Calculated properties

When tetragonal MgYAu2 (space group P4/mmm) is calculated with TM, the D(E) averaged from about 0.4 eV below to about 0.4 eV above EF is 0.532 states/eV per atom.
When monoclinic Sr2CuF8 (space group C2/m) is calculated with LDA+U, the calculated electronic band gap is 0.16 eV.
When Ag_Zr in tetragonal zirconium(IV) silicate (space group I41/amd) (sublattice concentration 1/6) is calculated with r²SCAN, the ΔE_sub is 15.05 eV.
We ran vdW-DF2 on rhombohedral Al8PAs7 (space group R3) and found that its calculated largest spacing between adjacent energy levels near the Fermi level is 0.631 eV and its calculated HOMO-LUMO energy gap ΔEHL is 0.631 eV.
We ran GGA-PBEsol on the monoclinic Hg5SeTe4(010) surface (space group Cm) (6.8-Å-thick slab) and found that its IP is 4.95 eV.
We ran GGA-PBEsol on NbRh (space group Pmma) and found that its D(E) averaged from about 0.4 eV below to about 0.4 eV above EF is 0.889 states/eV per atom.
When orthorhombic Ni6Cu5Al (space group Immm) is calculated with r2SCAN+rVV10, the D(E) averaged from about 0.4 eV below to about 0.4 eV above EF is 1.012 states/eV per atom.
We ran HSE on Mo_Ag in orthorhombic silver(I) dicyanamide (space group Pnma) (sublattice concentration 1/8) and found that its calculated largest spacing between adjacent energy levels near the Fermi level is 1.821 eV, its calculated HOMO-LUMO energy gap ΔEHL is 1.821 eV and its total spin moment per cell is 5 μB.
We ran SCAN+rVV10 on V_O (q = 0) (4-fold site) in orthorhombic caesium uranate (space group Cmmm) (28-atom supercell) and found that its calculated largest spacing between adjacent energy levels near the Fermi level is 1.659 eV and its calculated HOMO-LUMO energy gap ΔEHL is 0.000 eV.
When the orthorhombic Mg2Zn3SSe4(100) surface (space group Imm2) (8.0-Å-thick slab) is calculated with GAM, the IP is 5.85 eV.
When a 2D sheet of trigonal H2P2ZrO6 (space group P-3) (number of layers: 1) is calculated with HSE06+D3, the calculated electronic band gap is 6.31 eV.
We ran GGA-PBEsol on V_Rb (q = 0) in tetragonal CsRbH2 (space group P4/mmm) (vs. pure elements, 32 atoms/cell) and found that its defect formation energy is 2.12 eV.
We ran SG4 on Cd substituting for Pd in Pt5Pd (space group P4/mmm) (1 in 4) (remark: doubtful: it includes the strain energy of another functional's geometry) and found that its ΔE_sub is -0.68 eV.
We ran PBEsol+DMFT on V_Pt (q = 0) (next to 4 Cr and 8 Pt) in tetragonal CrPt6Ga (space group P4/mmm) (32-atom supercell) and found that its largest long-lived d-shell local moment in the paramagnetic state is 3.402 μB and its largest equal-time local magnetic moment of any d shell is 3.677 μB.
We ran LDA on Mo substituting for Ti (site 2 of 4) in Ti7CuAl6 (space group P2/m) (1 in 14) (remark: doubtful: it includes the strain energy of another functional's geometry) and found that its ΔE_sub is 0.34 eV.
We ran GGA-PBEsol on tetragonal Sc2TiRh3 (space group P4/mmm) (remark: without LO-TO splitting) and found that its ω_max(Γ) is 295 1/cm.
When a neutral Ag-on-K antisite in CsKAgSb (space group Ama2) (32-atom cell, from the pure elements) is calculated with MACE-MPA-0+D3(BJ) (machine-learned potential), the defect formation energy is 1.81 eV.
When Ge_Nb in 2H-niobium(IV) sulfide (space group P63/mmc) (sublattice concentration 1/8) is calculated with HSE06+D3(BJ) (remark: doubtful: the cells may differ in a second way, such as a distortion that only some of them made, so their differences needn't come from the stated change), the D(E) averaged from about 0.4 eV below to about 0.4 eV above EF is 0.402 states/eV per atom.
We ran r2SCAN+D3(BJ) on Hf substituting for V in Mg3V2O8 (space group Cmce) (1 in 4) and found that its ΔE_sub is 0.50 eV.
When trigonal Rh2NiIn3 (space group P-3m1) is calculated with r²SCAN, the lattice parameter a is 4.500 Å, the unit-cell edge length c is 11.02 Å, the crystallographic density Dx is 10.47 g/cc, the mean distance to the closest neighbouring atom is 2.729 Å and the minimum interatomic distance is 2.708 Å.
When the rhombohedral MgScS2(10-10) surface (space group R-3m) (10.4-Å-thick slab) is calculated with r²SCAN, the D(E) averaged from about 0.2 eV below to about 0.2 eV above EF is 0.264 states/eV per atom.
When monoclinic HfZrNb2N4 (space group C2/m) is calculated with r2SCAN+D3(BJ)+SOC, the D(E) averaged from about 0.4 eV below to about 0.4 eV above EF is 0.258 states/eV per atom.
We ran r2SCAN+rVV10 on the trigonal Ba2CdZnO2S2(11-20) surface (space group P3m1) (10.2-Å-thick slab) and found that its calculated minimum direct band gap is 2.655 eV.
When Lu_Sr in monoclinic SrGe2O5 (space group C2/c) (sublattice concentration 1/4) is calculated with r2SCAN+D3(BJ)-ATM, the calculated largest spacing between adjacent energy levels near the Fermi level is 2.988 eV and the calculated HOMO-LUMO energy gap ΔEHL is 0.000 eV.
When Co_Si (q = 0) (site 2 of 3) in monoclinic Zr2Co3Si5 (space group C2/c) (vs. pure elements, 40 atoms/cell) is calculated with SevenNet-l3i5 (machine-learned potential), the defect formation energy is 0.05 eV.
When N substituting for S (site 1 of 3) in Cd5ZnS6 (space group P31m) (1 in 18) is calculated with r²SCAN, the lattice parameter a is 7.048 Å, the unit-cell edge length c is 6.645 Å, the average distance from the dopant site to its 4 nearest neighbors is 2.183 Å and the atomic volume change ΔΩ/Ω0 is -2.448 %.
When the tetragonal PtPd8(001) surface (space group I4/mmm) (7.8-Å-thick slab) is calculated with BEEF-vdW, the calculated electronic band gap is 0.00 eV.
When V_Ti (q = 0) (16-fold site) in rhombohedral Ti6Al7 (space group R-3m) (52-atom supercell) is calculated with HSE12s, the D(E) averaged from about 0.4 eV below to about 0.4 eV above EF is 0.429 states/eV per atom.
We ran HSE on a neutral Rh vacancy (site 3 of 3) in La2Rh4Ga3Al (space group P-4m2) (30-atom cell, from the pure elements) (remark: doubtful: it includes the strain energy of another functional's geometry) and found that its defect formation energy is 2.21 eV.
When orthorhombic Y3RhAlIn2Ge2 (space group Ama2) is calculated with HSE, the D(E) averaged from about 0.4 eV below to about 0.4 eV above EF is 0.249 states/eV per atom.
We ran DD-RSH-CAM on Ti_V in trigonal K3ErV2O8 (space group P-3m1) (25% Ti doping) (remark: doubtful: the run may have ended in a false, metastable or unconverged electronic or spin state) and found that its calculated largest spacing between adjacent energy levels near the Fermi level is 5.280 eV, its calculated HOMO-LUMO energy gap ΔEHL is 5.280 eV, its total spin moment per cell is 5 μB and its highest spin moment of any atom is 3.941 μB.
When monoclinic CoAuCu4Sn6 (space group C2/m) is calculated with HSE, the D(E) averaged from about 0.4 eV below to about 0.4 eV above EF is 0.297 states/eV per atom.